At the LC-ωPBE-D3(BJ)/SMD//B3LYP-D4 level, the aqueous cleavage of the Ge-Si bond of Ge(OH)2-Si on an edge of a ten-atom cage cut from silicon and capped with H, as on a (100) face, with Si elsewhere (a cluster model of SiGe) by HF2⁻ (3 further explicit waters, etchant at 1 mol/L, associative path) (remark: this method missed its lab check; ωB97M-V's barriers for Ge and SiGe are far above those from measured etch rates) shows a Gibbs energy of activation at 25 °C taken as the largest increase from the reactants or any preceding minimum of 136.8 kJ mol⁻¹ and a common logarithm of the transition-state theory (TST) rate per bond per second in 1 molar etchant at 25 °C of -11.2.
According to PBE0-D3(BJ)/SMD//B3LYP-D4, the cleavage of the Si–O bond of Si(OH)3-OH by F⁻ in water (2 further explicit waters, etchant at 1 mol/L, associative path) (remark: this method missed its lab check) has a Gibbs energy of activation at 25 °C taken as the largest increase from the reactants or any preceding minimum of 67.1 kJ mol⁻¹ and a common logarithm of the transition-state theory (TST) rate per bond per second in 1 molar etchant at 25 °C of 1.0.